HSE06 hybrid DFT gives a Mn substitutional on Ga in alpha-gallium nitride (charge +1, spin 3/2, about Cs symmetry, nucleus: Mn with 4 N at 1.87 to 1.91 Å, part of the defect and with the most spin) (remark: transition-metal guests' couplings missed their lab check; the orbital term is left out, and may be large) an isotropic part of the manganese-55 hyperfine interaction of -86.3 MHz and a ⁵⁵Mn anisotropic hyperfine coupling b (A∥ = a + 2b) of -27.9 MHz. PBEsol on HSE06 geometries gives a Mn substitutional on Al in alpha-alumina [R$\bar{3}$c, No. 167] (charge 0, spin 2, about C1 symmetry, nucleus: Mn with 6 O at 1.88 to 2.08 Å, part of the defect and with the most spin) (remark: transition-metal guests' couplings missed their lab check; the orbital term is left out, and may be large) an isotropic part of the manganese-55 hyperfine interaction of -125 MHz and a ⁵⁵Mn anisotropic hyperfine coupling b (A∥ = a + 2b) of -32.0 MHz. PBEsol on HSE06 geometries predicts that a Mn substitutional on Hf in hafnium silicate [I4$_{1}$/amd, No. 141] (charge -2, spin 5/2, about D2d symmetry, nucleus: Mn with 8 O at 2.17 to 2.42 Å, part of the defect and with the most spin) (remark: transition-metal guests' couplings missed their lab check; the orbital term is left out, and may be large) has an isotropic part of the manganese-55 hyperfine interaction of -148 MHz and a ⁵⁵Mn anisotropic hyperfine coupling b (A∥ = a + 2b) of -1.14 MHz.